{"formula": "pristine Ag(111) slab", "case": "band of the antisymmetric C-H stretch of CH3 bonded to Si (6 modes per cell) at the reacting site after the step SiMe3(NMe2) → SiMe3* + NMe2*, 1.2 nm² supercell", "xc": "r²SCAN+rVV10", "remark": "such values missed their lab check in r2SCAN+rVV10; the product may have lower forms", "harmonic wave number of the lowest-energy mode in the band [cm^-1]": 3057, "highest harmonic frequency in the band [cm^-1]": 3086}
{"formula": "polar o-Hf₀.₇₅Zr₀.₂₅O₂ with 3.12% of the cations replaced by Si", "case": "zero external stress, random alloy modelled by one Hf₂₃Zr₈SiO₆₄ SQS", "xc": "r²SCAN+rVV10", "direction-averaged clamped-strain static permittivity": 23.4, "static relative permittivity ε_r along the long axis a at constant strain": 20.0, "low-frequency dielectric constant along [010], clamped cell": 26.4, "static dielectric constant parallel to the polarization axis c at constant strain": 23.8}
{"formula": "amorphous indium gallium zinc oxide with an atomic ratio of In:Ga:Zn = 1:4:1", "case": "hydroxyl's O at an O vacancy holding two H (charge +2)", "xc": "HSE06 ΔSCF on r²SCAN geometries", "remark": "a learned potential made the glass; some sites aren't minima in HSE06; some sites include a lasting rearrangement of the glass", "O 1s XPS BE shift variability between sites (1 SD, n = 9) [eV]": 0.36}
{"formula": "tantalum diboride", "sg": "P6/mmm", "case": "Cl at a vacancy trap on the B sublattice", "xc": "RPBE on rescaled r²SCAN geometries", "remark": "not checked against measurements; the real crystal is probably full of vacancies, unlike this ideal one; the small cell strains the interstitial, raising its energy", "log10 of the vacancy-to-host-atom ratio at which half of the chlorine is trapped at 100 °C": -32.5, "log10 of the vacancy-to-host-atom ratio at which half of the chlorine is trapped at 400 °C": -18.5, "log10 of the vacancy-to-host-atom ratio at which half of the chlorine is trapped at 800 °C": -12.0}